Computed values

We ran DFT (PBEsol) on Pt2Nb3Zr3 [R32, rhombohedral] (remark: doubtful) and found that its energy of mixing from Nb3Pt and Zr3Pt in the Pm-3n structure is -7.140 meV/atom.